DFT-PBEsol gives a single Ag adatom on Ti(0001) under 3% of biaxial compression (remark: a lower site may have been missed; the program warned about an electronic state; the clean slab's structure differs between functionals) a shortest distance to an Ti atom at the most stable adsorption site of 2.66 angstrom, a height above the topmost atom of the clean surface at the most stable adsorption site of 1.65 angstrom and an unsigned Hirshfeld spin moment of the adatom in its ground-state adsorption site of 0.00 Bohr magnetons.